Computed values

- bare bixbyite In2O3(111), surface In atom (bonded to 5 O, and to N of the adsorbate; 0.7 Å below the adsorbate-free surface's top heavy atom; one of 2 alike) beside the adsorbed product of the step SiMe3(NMe2) → SiMe3* + NMe2*, coverage 0.56 per nm²: r2SCAN on r2SCAN+rVV10 geometries (remark: the product may have lower forms) net Bader charge of the indium atom in the ground state 1.88 e, Bader atomic charge q(In) in the core-hole final state, hole charge counted 2.27 e, CLS_max − CLS_min for In 3d5/2 over like atoms (initial state) 0.27 eV
- layered hexagonal phase of AlN containing magnesium at 8.33% and tantalum at 4.17% of the cation sites, constrained to stay flat, fully relaxed Al₄₂Mg₄Ta₂N₄₈ supercell, one special quasi-random structure: r2SCAN+rVV10 (remark: not checked against measurements) unit-cell edge length a 3.327 Å, unit-cell parameter c 4.168 Å
- Ru (P6₃/mmc, hexagonal), V substituting for Ru at the (10-11) coherent twin boundary: RPBE on r2SCAN geometries (remark: not checked against measurements; the reference site may not be converged) segregation energy at the smaller site in the fault plane (negative = bound) -0.138 eV
- a shorted capacitor of polar (Pca21) Hf0.5Zr0.5O2 (001) between W(110) electrodes, 8 cation planes thick, ordered alloy, bcc W strained to fit the film, abrupt single-domain model, polarization counted from cubic fluorite, with 1/2 O removed and 1/2 N added for each outermost cation at its top interface, at the top electrode: r2SCAN+rVV10 (remark: this method missed its lab check; includes any change in the interface's bonding) Φn(P away from electrode) − Φn(P toward electrode) 0.45 eV, change in electron Schottky barrier height on polarization reversal, scaled to a thick film (P away from minus toward the electrode) 0.44 eV, effective screening length λ 0.036 Å
- originally pristine α-quartz SiO₂(0001) siloxane surface that has adsorbed 4.9 HF per square nanometer, removal of one surface atom as SiF4(g), in-plane supercell area: 1.44 nm2: r2SCAN+rVV10 (remark: not checked against measurements; a rebuilt layer, which a real surface needn't reach; an upper bound) lowest removal energy found among the sites, with any ligands supplied by the surface 7.41 eV
- non-crystalline Al₂O₃ carrying 7.2 OH per nm² of surface, S atom (in F2S; bonded to 2 F, and to O of the surface) of reacted SF4 (split into F2OS (with O from the slab, with no bond to the surface), HF (with H from the slab, with no bond to the surface) and F (on Al)), θ = 0.90 nm⁻²: HSE06 ΔSCF on r2SCAN+rVV10 geometries (remark: not checked against measurements; one small patch, and a learned potential made the glass; the surface is metastable, as it has a lower form; other products may be lower; less sure, as electrons probably drifted into a level that the hole pulls down) S 2p3/2 binding energy shift relative to S bonded to 4 F in gas-phase SF₄ -3.26 eV
- S replacing one Sn atom in isolated 1L puckered SnS: HSE06 (remark: the same atoms are lower as another defect; an unsure charge correction; such values missed their lab check) (0/−2) level relative to the valence band maximum 1.10 eV, (0/−2) level's depth below the conduction band minimum 1.13 eV, vacuum-aligned ε(0/-2) -4.11 eV
- monoclinic HfO2 (P21/c), C on O's site next to Sr on Hf's site, charge -1, at a 3-fold site of O, C1 symmetry, local vibrational mode: the only one, mainly a stretch of O-C: RPBE at r2SCAN's lattice (remark: its lab check passed, but had no case like this) ω_harm 871 cm-1
- a-InGaZnO₄ (cooling rate 3 K/ps), O atom (bonded to 3 In and 1 Zn; 3.68 Å from the defect) at interstitial H (charge +1; as a hydroxyl; nearest metals In at 2.5 Å, In at 2.7 Å, In at 2.7 Å, Zn at 2.7 Å and Ga at 2.7 Å): r2SCAN (remark: not checked against measurements; a learned potential made the glass; without the cell's charged background, about 0.2 eV higher per unit of positive charge; with the core hole its sign may differ) ΔEB(O 1s, initial state) with respect to the pristine-film O average -0.10 eV, O 1s BE shift (initial state only, same atom, defective minus pristine) 0.23 eV
- the gas-phase dissociative ionization e⁻ + AlBr3(NHMe2) → AlBr3 + HNMe2⁺ + 2 e⁻: PBE0-D3(BJ)//ωB97X-D3(BJ) (remark: not checked against measurements) thermochemical onset at 0 K 9.87 eV
- one excess H2O in molecular or dissociated (2 OH) form in a-InGaZnO (In/Ga/Zn = 2/3/1), at a site beside a void where it rests at charge 0 as a whole molecule, with O bonded to In at 2.26 Å: HSE06 (remark: a learned potential made the glass; not checked against measurements, and a related check on crystals missed; one site in one model) energy change on splitting the molecule into two hydroxyl groups 0.07 eV
- CuAl (C2/m, monoclinic), substitutional Cl (Cl_Cu) in the off-centre configuration, 4i Wyckoff site of Cu, closest atom Al at a distance of 2.49 Å, unit cell with β = 125°: r2SCAN (remark: a host atom left its site as it relaxed) point-defect relaxation volume from a 240-site supercell calculation 15.4 Å³, separation between the defect atom and its nearest Al neighbour 2.24 Å, displacement of the Cl defect atom from its site center 1.14 Å, net atomic charge of the Cl defect atom from Bader analysis -1.03 e
- clean C54-TiSi₂(001) surface, MoCl5 adsorbed on a full inhibitor layer of pyridine (bound by pyridine → C5H4N* + H*; 3.8 per nm²), 1.57 nm² periodic slab model: r2SCAN+rVV10 (remark: not checked against measurements; the slab has a lower form) energy change on adsorption of the intact molecule (negative if bound) -2.89 eV
- Hf(NMe2)4 adsorbed on a free sheet of graphene, molecular adsorbate, areal density 0.77 nm⁻²: r2SCAN+rVV10 shortest nonbonded H···C distance between adsorbate H and surface C 2.76 Å, largest change in hafnium-nitrogen bond length on adsorption 0.016 Å
- amorphous Ga₂O₃ (a-Ga₂O₃), Ga atom (bonded to 4 O; to 5 O without the defect; 3.61 Å from the defect) at an O vacancy holding one H (charge -1; as H on metal; the missing O was bonded to 3 Ga; nearest metals Ga at 1.1 Å, Ga at 1.6 Å, Ga at 2.5 Å, Ga at 3.1 Å and Ga at 3.4 Å): r2SCAN (remark: not checked against measurements; a learned potential made the glass; metals trap two of the electrons, and in HSE06 such forms are almost never as stable as charge +1; without the cell's charged background, about 0.2 eV higher per unit of positive charge; with the core hole its sign may differ) ΔEB(Ga 1s, initial state) with respect to the pristine-film Ga average -0.10 eV, Ga 1s BE shift (initial state only, same atom, defective minus pristine) 0.00 eV
- SiH₃F(a) → SiH₂F(a) + H(a) on the Mo(321) facet: rev-vdW-DF2 (remark: this method missed its lab check; it probably has a faster way to split) forward activation barrier from the adsorbed reactant 0.00 eV, ETS relative to the gas-phase reactant -2.30 eV
- Al (Fm-3m, cubic), under isotropic tensile stress: RPBE σ_hyd (tensile, mean linear strain 0.8%) 1.71 GPa, σ_hyd (tensile, mean linear strain 2%) 3.91 GPa, σ_hyd (tensile, mean linear strain 4%) 6.75 GPa, σ_hyd (tensile, mean linear strain 6%) 8.72 GPa, σ_hyd (tensile, mean linear strain 8%) 10.0 GPa, σ_hyd (tensile, mean linear strain 10%) 10.8 GPa
- gaseous SiHBr3⁺, doublet, cation of: tribromosilane: ωB97X-D3(BJ) max. bond angle Br-Si-H 118 degrees
- the bcc Mo(110) / fcc Rh(111) junction, listed from the bottom up, matched at 9:11 surface cells, strained by up to 2.2%, each crystal's close-packed rows turned from the last one's by 5°: RPBE (remark: the same calculation in r2SCAN missed its lab check; an idealized interface) work of adhesion of Rh on Mo 4.33 J/m2
- amorphous phase of In-Ga-Zn-O with 1:4:1 cation stoichiometry, Ga atom (neighbours O at 1.88, 1.95, 1.96 and 2.17 Å; H at 1.58 Å; nearest metal Ga at 3.06 Å; 1.58 Å from the defect) at an O vacancy holding one H (charge +1; as H on metal; the missing O was bonded to 1 In and 2 Ga; nearest metals Ga at 1.9 Å, In at 2.5 Å, Ga at 2.9 Å, Ga at 2.9 Å and Ga at 3.3 Å): HSE06 on r2SCAN geometries (remark: such values missed their lab check; a learned potential made the glass) ⁷¹Ga QCC (C_Q) -21.0 MHz, η (EFG) 0.88
- B1 MgO, P substituting for Mg, net charge +3 per defect, number density 1 x 10^20/cm^3, scattering by free charge carriers excluded: PBEsol (partly with r2SCAN force constants) + T-matrix and Boltzmann transport (remark: the same calculation in r2SCAN missed its lab check on dopants that give free carriers; the defect's scattering is probably a little low) ⟨τph-def⁻¹⟩ at 2 THz 0.96 ns⁻¹, ⟨τph-def⁻¹⟩ at 3 THz 4.0 ns⁻¹, ⟨τph-def⁻¹⟩ at 4 THz 13 ns⁻¹, ⟨τph-def⁻¹⟩ at 6 THz 130 ns⁻¹, ⟨τph-def⁻¹⟩ at 8 THz 130 ns⁻¹, ⟨τph-def⁻¹⟩ at 12 THz 210 ns⁻¹
- amorphous phase of In-Ga-Zn-O with 1:1:2 cation stoichiometry, Zn atom (neighbours O at 1.87, 1.87 and 2.07 Å; H at 1.81 Å; nearest metal In at 2.93 Å; 1.81 Å from the defect) at an O vacancy holding one H (charge +1; as H on metal; the missing O was bonded to 3 In and 1 Zn; nearest metals Zn at 1.9 Å, In at 2.2 Å, In at 2.3 Å, In at 2.7 Å and Zn at 3.6 Å): r2SCAN (remark: such values missed their lab check; a learned potential made the glass; includes a lasting rearrangement of the glass) nuclear quadrupole coupling constant C_Q of ⁶⁷Zn -40.1 MHz, η (EFG) 0.75
- otherwise unpassivated Si(001)-(2×1), reaction SiH2* → SiH* + H* (decomposition of an adsorbed fragment; the group's H moves to a surface Si atom that is bonded to its site) bridging neighbouring atoms of two dimers in one row (Si and Si), 2.36 nm² simulation cell: r2SCAN+rVV10 (remark: the reference surface relaxed to a lower form) H-Si internuclear distance across the new bond in the optimized product structure 1.49 Å
- dissociation of adsorbed (CH₃)₃CNH into (CH₃)₃CN* and H* on Si-terminated TaSi₂(10-12): rev-vdW-DF2 (remark: this method missed its lab check) forward activation barrier from the adsorbed reactant 1.16 eV